DFT results

1. B1 Ni1 Rh2 Sc1 in P4/mmm, +1.5% isotropic strain within the (110) plane: MACE-MPA-0 (machine-learned potential) energy relative to the unstrained cell 4.677 meV/atom, mean in-plane stress, positive in tension 3.722 GPa
2. Hg5 Mg2 S7 in R3m, under +1.5% shear between [0001] and [1-100]: PBEsol energy relative to the unstrained cell 0.242 meV/atom, shear stress 0.211 GPa